Calculated properties

r2SCAN-D4//ωB97X-D3(BJ) run on gas-phase dissociative ionization e⁻ + BEt2 → BEt⁺ (rearranged) + C2H5 + 2 e⁻ (remark: not checked against measurements) finished: thermochemical threshold at 0 K = 11.26 eV
PBE0-D3(BJ)//ωB97X-D3(BJ) run on dipolar dissociation (DD) channel e⁻ + Y(OH)2 → [OH]⁻ + [Y(OH)]⁺ + e⁻ (gas phase) (remark: not checked against measurements) finished: thermochemical threshold at 0 K = 9.41 eV